First-principles data

C-type Y2O3, complex of a substitutional Ge impurity at the Y site and a substitutional N impurity at the O site (GeY–NO), charge state +1, C1 symmetry by PBEsol at r²SCAN's lattice => bond length r(N–Ge) in the defect centre 1.865 Å